Computed values

silanol-terminated SiO₂ (α-cristobalite, (101) face) with 4.9 single ≡Si–OH sites per nm², O atom (in C6H20HfN3O3Sn; bonded to H and Hf; one of 2 alike) of the adsorbed product of the step Hf-O-H* + Sn(NMe2)4 → Hf-O-Sn(NMe2)3* + HNMe2 (earlier: HfCl4 binds at O-H and loses Cl as HCl, then H2O replaces the grafted group's Cl with OH, releasing HCl (three times)), coverage 0.61 per nm² | PBEsol ΔSCF on r²SCAN+rVV10 geometries (remark: its lab check passed, but had no case like this; the product may have lower forms) | O 1s binding energy (referenced to the vacuum level of the adsorbate-free surface, calibrated to one measured line) 537.43 eV | O 1s binding energy shift relative to the substrate peak -0.51 eV
amorphous InGaZnO₄ (a-InGaZnO₄), Zn atom (bonded to 4 O; to 5 O without the defect; 2.42 Å from the defect) at an O vacancy holding one H (charge -1; as H on metal; the missing O was bonded to 1 In, 2 Ga and 1 Zn; nearest metals Ga at 1.8 Å, Ga at 2.1 Å, In at 2.3 Å, Zn at 2.4 Å and In at 3.7 Å) | LAK on r²SCAN geometries (remark: such values missed their lab check; a learned potential made the glass; metals trap two of the electrons, and in HSE06 such forms are almost never as stable as charge +1) | electric quadrupole interaction constant C_Q(⁶⁷Zn) 21.3 MHz